{"formula": "rock-salt AsSc", "sg": "Fm-3m, no. 225", "expt.": "a = 5.487 Å (NaCl type)", "xc": "PBE", "mass density [g/cm^3]": 4.815, "mean nearest-neighbour distance [Å]": 2.745, "a-axis lattice constant [Å]": 5.489, "average As-site bond length (6 nearest neighbors) [Å]": 2.745}
{"formula": "AgCl6Cs2Y", "sg": "Fm-3m, no. 225", "expt.": "a = 10.693 Å (elpasolite (cubic K2NaAlF6 type), powder X-ray diffraction)", "xc": "PBE", "mass density [g/cm^3]": 3.521, "mean nearest-neighbour distance [Å]": 2.894, "a-axis lattice constant [Å]": 10.84, "average Ag-site bond length (6 nearest neighbors) [Å]": 2.778}
{"formula": "beta-SrBr2", "sg": "Fm-3m", "expt.": "SrBr2 (P4/n): density 4.22 g/cm³ (288 to 298 K)", "xc": "PBEsol", "mass density [g/cm^3]": 4.200, "mean nearest-neighbour distance [Å]": 3.167, "a-axis lattice constant [Å]": 7.314, "average Br-site bond length (4 nearest neighbors) [Å]": 3.167}
{"formula": "NbN", "sg": "Fm-3m", "expt.": "density 8.47 g/cm³ (cubic, 298 K), a = 4.388 Å (δ, NaCl type, N-deficient, NbN0.88-NbN0.98)", "xc": "PBEsol", "mass density [g/cm^3]": 8.501, "mean nearest-neighbour distance [Å]": 2.186, "a-axis lattice constant [Å]": 4.371, "average Nb-site bond length (6 nearest neighbors) [Å]": 2.186}
{"formula": "GaInP2", "sg": "P3m1, no. 156", "xc": "PBEsol", "mass density [g/cm^3]": 4.510, "mean nearest-neighbour distance [Å]": 2.406, "a-axis lattice constant [Å]": 3.986, "lattice parameter c [Å]": 6.595, "average P-site bond length (4 nearest neighbors) [Å]": 2.454}
{"formula": "CuS2Ti", "sg": "R-3m, no. 166", "xc": "PBEsol", "mass density [g/cm^3]": 4.213, "mean nearest-neighbour distance [Å]": 2.205, "a-axis lattice constant [Å]": 3.335, "lattice parameter c [Å]": 21.55, "average Ti-site bond length (6 nearest neighbors) [Å]": 2.414}
{"formula": "simple cubic Sn", "expt.": "Sn (white tin, I41/amd): density 7.28 g/cm³ (293 K)", "xc": "r2SCAN", "mass density [g/cm^3]": 6.887, "mean nearest-neighbour distance [Å]": 3.059, "a-axis lattice constant [Å]": 3.059, "average Sn-site bond length (6 nearest neighbors) [Å]": 3.059}
{"formula": "I6In4Pb", "sg": "Pbam, no. 55", "xc": "PBEsol", "mass density [g/cm^3]": 5.898, "mean nearest-neighbour distance [Å]": 3.253, "a-axis lattice constant [Å]": 9.675, "unit-cell parameter b [Å]": 18.08, "lattice parameter c [Å]": 4.596, "average In-site bond length (9 nearest neighbors) [Å]": 3.526}
{"formula": "CSi9", "sg": "Cm, no. 8", "xc": "PBE", "mass density [g/cm^3]": 2.426, "mean nearest-neighbour distance [Å]": 2.192, "a-axis lattice constant [Å]": 12.30, "unit-cell parameter b [Å]": 3.709, "lattice parameter c [Å]": 9.124, "conventional unit cell angle β [degrees]": 119.5}
{"formula": "B2 LiMg", "xc": "PBE", "mass density [g/cm^3]": 1.291, "mean nearest-neighbour distance [Å]": 2.967, "a-axis lattice constant [Å]": 3.425, "average Mg-site bond length (8 nearest neighbors) [Å]": 2.967}
{"formula": "BBiPd6Tl", "sg": "P-6, no. 174", "xc": "r2SCAN", "mass density [g/cm^3]": 12.10, "mean nearest-neighbour distance [Å]": 2.521, "a-axis lattice constant [Å]": 7.232, "lattice parameter c [Å]": 3.219, "average Tl-site bond length (11 nearest neighbors) [Å]": 2.898}
{"formula": "Cu5Pt3", "sg": "P2/m, no. 10", "xc": "PBE", "mass density [g/cm^3]": 13.98, "mean nearest-neighbour distance [Å]": 2.608, "a-axis lattice constant [Å]": 4.502, "unit-cell parameter b [Å]": 2.753, "lattice parameter c [Å]": 8.899, "conventional unit cell angle β [degrees]": 103.5}
{"formula": "beta-pyrochlore CsO6W2", "case": "+1% (001) biaxial strain", "xc": "PBE", "mass density [g/cm^3]": 6.883, "mean nearest-neighbour distance [Å]": 2.098, "minimum first-shell distance around Cs [Å]": 3.273, "maximum distance from Cs to its first-shell neighbors [Å]": 3.335, "out-of-plane strain normal to (001) [%]": -0.727}
{"formula": "FeO6RuSc2", "sg": "R3, no. 146", "xc": "PBEsol", "mass density [g/cm^3]": 5.276, "mean nearest-neighbour distance [Å]": 1.999, "a-axis lattice constant [Å]": 5.161, "lattice parameter c [Å]": 14.03, "average Sc-site bond length (6 nearest neighbors) [Å]": 2.113}
{"formula": "AlCu6Pb", "sg": "Pmm2, no. 25", "xc": "PBEsol", "mass density [g/cm^3]": 9.466, "mean nearest-neighbour distance [Å]": 2.542, "a-axis lattice constant [Å]": 4.211, "unit-cell parameter b [Å]": 5.589, "lattice parameter c [Å]": 4.588, "average Pb-site bond length (12 nearest neighbors) [Å]": 2.765}
{"formula": "Al2S3", "sg": "R-3c, no. 167", "expt.": "density 2.36 g/cm³ (γ)", "xc": "PBE", "mass density [g/cm^3]": 2.842, "mean nearest-neighbour distance [Å]": 2.392, "a-axis lattice constant [Å]": 6.076, "lattice parameter c [Å]": 16.46, "average Al-site bond length (6 nearest neighbors) [Å]": 2.430}